Calculated properties

Compound, Space group, Case, Method, Result
Sc2YN3, P-3m1, "(10-10) surface, 5.6 Å film", DFT (PBEsol), mean distance to the nearest neighbour 2.021 Å; distance between the film's outermost nuclei 4.151 Å; shortest distance between two atoms 1.978 Å
Sb4S3Te3, Cm, "sheet, 2 layers", PET-MAD-S 1.6+D3(BJ) (machine-learned potential), cleavage energy 0.3 J/m2